DFT results

Si(111) with hydrogen termination, reaction BCl3(g) + H* → BCl2* + HCl(g) (exchange with a surface group; the two bonds swap partners) at a surface Si atom, 1.15 nm² cell
functional: r2SCAN+rVV10
B-Si distance at the transition state (a bond that the reaction forms): 2.19 Å
Cl-H distance at the transition state (a bond that the reaction forms): 1.60 Å
Si-H distance at the transition state (a bond that the reaction breaks): 1.88 Å
B-Cl distance at the transition state (a bond that the reaction breaks): 2.33 Å
lower bound on the transition state's imaginary frequency: 694 cm-1